| compound | space group | system | functional | EA [eV] |
|---|---|---|---|---|
| ordered W0.5Mo0.5Se2 | C2/m | freestanding sheet, 1 layer | LDA | 4.03 |